[r2SCAN on r2SCAN+rVV10 geometries] clean NiSi(010) surface (indexed in Pnma with b as the shortest axis), adsorbed atomic Cl, coverage = 0.89/nm2 (remark: the thin slab distorts; the surface is metastable, as it has a lower form): work function after adsorption = 4.91 eV
[optB88-vdW//r2SCAN+rVV10] clean Mo(110) surface, reaction Hf(MeCp)2Me(OMe) → Hf(MeCp)2(OMe)* + Me* (Hf(MeCp)2Me(OMe) = methoxo(methyl)bis(methylcyclopentadienyl)hafnium), lateral cell area: 1.12 nm² (remark: r2SCAN+rVV10 missed its lab check on barriers; crowded by its periodic images; the adsorbed molecule has a nearly broken bond): activation energy Ea referenced to the adsorbed state = 0.93 eV
[PBEsol] rutile TiO2 with 2 La_Ti and 1 V_O per 8-f.u. cell, minimum-energy arrangement among those tried, (110) film, biaxial in-plane strain = -2%, P1, ideal rutile coordinate system with a ≤ b (remark: the same calculation in PBEsol on the r2SCAN+rVV10 structure missed its lab check; the rutile cell is probably only metastable; the rutile cell is partly reconstructed; for one orientation of the dopants): high-frequency dielectric constant along a = 5.00, b-axis optical permittivity = 5.04, electronic (ion-clamped) permittivity along c = 5.41
[r2SCAN+rVV10] vacuum-separated HfO2 (001) slab containing 6 cation layers and constructed from the monoclinic structure (space group P21/c), 2×1 cell, bare, doped with 2 Al for Hf and 1 O vacancy per 53 Å² cell, dopants in the outermost cation layer (remark: not checked against measurements; the k-mesh can miss a band edge): ionization energy of the surface near the dopants = 7.56 eV, ionization potential on the side away from the dopants = 7.17 eV, depth of the conduction band minimum below the vacuum level of the face near the dopants = 3.61 eV, electron affinity of the far surface = 3.22 eV, calculated band gap (counting any surface states) = 3.95 eV
[ωB97M-V//ωB97X-D3(BJ)] gas-phase ligand exchange between SiH2I2 and Zn(C2H5)2 to form SiH2ICH2CH3 and Zn(C2H5)I (remark: not checked against measurements): reaction enthalpy ΔHr (298 K) = -119.9 kJ mol⁻¹, ΔrG(100 °C, 1 bar) = -120.3 kJ mol⁻¹, ΔrG(200 °C, 1 bar) = -120.6 kJ mol⁻¹, ΔrG(300 °C, 1 bar) = -120.8 kJ mol⁻¹, ΔrG(400 °C, 1 bar) = -121.1 kJ mol⁻¹
[rev-vdW-DF2] Ta(NMe2)5 adsorbed on bare RuAl(110), adsorbed as the whole molecule, 1.00 per square nanometre (remark: the same calculation in r2SCAN+rVV10 missed its lab check; at best metastable, as a reacted form is lower in r2SCAN+rVV10): energy of adsorption, negative when adsorption is favorable = -1.36 eV
[r2SCAN + Boltzmann transport with a constant mean free path] Mo2OsB2 in Pnnm, #58, r²SCAN meta-GGA geometry, axes labelled b, a, c from longest to shortest (remark: not checked against measurements): Δρ⊥/ρ0 (orbital, averaged over three axes, Bλ = 100 T·nm) = 3.9 %, Δρ⊥/ρ0 (orbital, averaged over three axes, Bλ = 1000 T·nm) = 71 %, orbital LMR at B × MFP = 100 T nm (mean of three axes) = 2.2 %, orbital LMR at B × MFP = 1000 T nm (mean of three axes) = 30 %
[transition-state theory on r2SCAN+rVV10] clean Ru(0001) surface, H2 adsorbed on a full inhibitor layer of butanal (bound by butanal → C4H7O* + ½ H2; 3.8 per nm²), cell footprint 1.57 nm², gas pressure set to 10 Pa (remark: this method missed its lab check on layers' densities and losses; includes a rearrangement of the surface; the adsorbed molecule has a nearly broken bond): lg θeq for molecular adsorption at 250 °C, with no reactions considered = -7.3
[r2SCAN + T-matrix and Boltzmann transport] zinc-blende GeSi in F-43m, #216, Mg incorporated on the Ge sublattice, ordered supercell, q = 0, 2 unpaired spins, defect density 1e20 cm⁻³ (remark: this method missed its lab check; leaves out scattering by the defect's spin or reorientation; the change in the bonds probably reaches beyond the atoms calculated; rough, as its electronic state depends on the k-points; the real, disordered material conducts heat much less well; sensitive to a small gap between the defect's levels): average phonon-defect relaxation rate 1/τ at 0.5 THz, mass mismatch only = 0.0042 ns⁻¹, average phonon-defect relaxation rate 1/τ at 1 THz, mass mismatch only = 0.068 ns⁻¹, average phonon-defect relaxation rate 1/τ at 1.5 THz, mass mismatch only = 0.35 ns⁻¹, average phonon-defect relaxation rate 1/τ at 2 THz, mass mismatch only = 1.2 ns⁻¹, average phonon-defect relaxation rate 1/τ at 3 THz, mass mismatch only = 11 ns⁻¹, average phonon-defect relaxation rate 1/τ at 4 THz, mass mismatch only = 45 ns⁻¹
[PBEsol] (101) surface of α-cristobalite SiO2 with 4.9 Q³ silanols/nm², band of the Hf-O stretch of OH bonded to Hf (mixed with the bend of OH bonded to Hf; the 2nd highest in wavenumber of 3 such; one mode per cell) at the reacting site before the step Hf-O-H* + SiCl4 → Hf-O-SiCl3* + HCl (earlier: HfCl4 binds at O-H and loses Cl as HCl, then H2O replaces the grafted group's Cl with OH, releasing HCl (three times)), lateral cell size 1.6 nm²: mean internuclear distance r of the bonds taking part in the stretch = 1.989 Å
[r2SCAN+rVV10] β-Si3N4(0001) surface with 6.0 NH2 and 6.0 NH groups per nm², N atom (in C6H18N3Zr; bonded to 2 C and Zr; accepting an H bond from N; one of 3 alike) of the adsorbed product of the step N-H* + Zr(NMe2)4 → N-Zr(NMe2)3* + HNMe2, coverage = 0.67/nm2 (remark: the product may have lower forms): d_N-C = 1.45 Å, d_N-Zr = 2.14 Å, H-to-acceptor distance in the hydrogen bond received from nitrogen = 2.13 Å, height above the topmost non-hydrogen atom of the adsorbate-free surface = 2.5 Å
[LC-ωPBE-D3(BJ)/SMD//B3LYP-D4 with no outer waters] the aqueous conversion of [Hf(C4H3O6)(OH)(H2O)3] (capped octahedral, singlet, ligand bound by 1 alcohol O and 2 carboxyl O, protonated at alcohol O) to [Hf(C4H4O6)(OH)2(H2O)] (octahedral, singlet, ligand bound by 1 alcohol OH and 2 carboxyl O, protonated at alcohol O and coordinated alcohol O), balanced by liquid water; ligand, in any protonation state: L-tartrate (remark: not checked against measurements): standard Gibbs free energy change at 25 °C = -6.0 kJ mol⁻¹